{"compound": "monoclinic Al7 N8 Sc1", "space_group": "Cm", "system": "Br incorporated on the N sublattice, ordered-alloy cell, site 2a, Al coordination number 4, mean interatomic distance to these Al atoms 1.94 Å", "method": "r²SCAN", "dNN(Br–Al) at q = +2 [Å]": 2.39, "Δr(Br) from the lattice site, q = +2 [Å]": 0.10, "dNN(Br–Al) at q = +1 [Å]": 2.40, "Δr(Br) from the lattice site, q = +1 [Å]": 0.09}